First-principles data

At the MS2 level, monoclinic ZrTiSiGe [Pm] shows a mean density of states in a window of roughly ±0.2 eV centred on E_F of 0.498 states/eV per atom.